Simulation summary

* underdense amorphous InGaZnO4 of density 4.75 g/cm³, O atom (of a hydroxyl; neighbours Zn at 2.12 Å (which has 3 O), In at 2.18 Å (5 O), In at 2.32 Å (5 O); H at 0.967 Å; 0.97 Å from the defect) at interstitial H (charge -1; as a hydroxyl; nearest metals In at 2.5 Å, Zn at 2.6 Å, In at 2.8 Å, Zn at 2.8 Å and Zn at 2.8 Å): HSE06 on r²SCAN geometries (remark: such values missed their lab check; a learned potential made the glass; metals trap two of the electrons, and in HSE06 such forms are almost never as stable as charge +1; includes a lasting rearrangement of the glass) electric quadrupole coupling constant C_Q of the O-17 nucleus -6.41 MHz, quadrupolar asymmetry parameter η_Q 0.18